1. MoTaS4 (space group Pc): r²SCAN+SOC density of states within about 0.4 eV of the Fermi level 0.432 states/eV per atom
2. Pt5Pu (space group Cm), Au_Pt (site 3 of 3), 1/30 substitution: DFT (PBEsol) density of states within about 0.4 eV of the Fermi level 1.694 states/eV per atom, net spin moment of the cell 0.063 μB, largest spin moment on one atom 4.439 μB
3. Zn5Ag7Sr (space group C2), Cd_Zn (next to 6 Ag and 4 Zn), 1/10 substitution: r2SCAN meta-GGA density of states within about 0.4 eV of the Fermi level 0.328 states/eV per atom
4. AuRh3Y2 (space group R-3m), Y_Au^0, 24-site supercell: optB86b-vdW density of states within about 0.4 eV of the Fermi level 0.787 states/eV per atom
5. Al5Rh (space group I4/mcm), V_Al^0 (2-fold site), 48-site supercell: HSE06 hybrid DFT density of states within about 0.4 eV of the Fermi level 0.293 states/eV per atom
6. VMo3Ge5Si3 (space group Pm), Sb substituting for Ge (site 1 of 5), 1 in 10: HISS density of states within about 0.4 eV of the Fermi level 0.152 states/eV per atom
7. Bi2Ag9Y (space group C2/m), V_Ag^0 (site 1 of 3), 36-site supercell: HSE06 hybrid DFT density of states within about 0.4 eV of the Fermi level 0.367 states/eV per atom
8. Pt2Se3Te (space group P2/m), Bi substituting for Te, 1 in 4: HISS density of states within about 0.4 eV of the Fermi level 0.126 states/eV per atom
9. Sn2ZrHf2Se10 (space group P-1), Br_Se (next to 1 Hf and 2 Sn), 1/20 substitution: rVV10 density of states within about 0.4 eV of the Fermi level 0.250 states/eV per atom
10. Y3C (space group Immm): DFT (PBEsol) density of states within about 0.4 eV of the Fermi level 1.151 states/eV per atom
11. Al3AgCo2 (space group P4/mmm): DFT-LDA density of states within about 0.4 eV of the Fermi level 0.481 states/eV per atom
12. PdNiLa4N4 (space group Cmmm): DFT (PBEsol) density of states within about 0.4 eV of the Fermi level 0.350 states/eV per atom, shear modulus (Hill average) 55.70 GPa, Young's modulus (Hill average) 145.0 GPa, energy of mixing from La2NiN2 and La2PdN2 in the I4/mmm structure 10.68 meV/atom, Poisson's ratio (Hill average) 0.301, longitudinal speed of sound in a polycrystal 5.074 km/s